Crystal & Space group & Functional & Remark & E$_{form}$ [eV per atom] \\
\hline
ordered Ga$_{0.75}$Al$_{0.25}$P & Cm & PBE & doubtful: it includes the strain energy of another functional's geometry & -0.46 \\